Q: What does r2SCAN on HSE06 geometries give for C on O's site next to Lu on Hf's site in monoclinic HfO2 in P21/c (charge +2, spin 1/2, on the O site with 3 Hf at a mean 2.08 Å, about C1 symmetry)?
A: The total carbon spin population is 0.54 electrons, the total hafnium spin population is 0.17 electrons, the total lutetium spin population is 0.00 electrons and the total oxygen spin population is 0.29 electrons.

Task: estimate the HSE06 result for a C-on-Si antisite defect adjacent to Mg replacing Si in 4H-SiC in P6₃mc (4H structure, defect charge 0, electron spin 1, one hexagonal and one quasicubic Si lattice site, roughly C1 symmetry) (remark: the ground state is unsure).
Answer: total carbon spin population 1.88 electrons, total magnesium spin population 0.05 electrons and total silicon spin population 0.07 electrons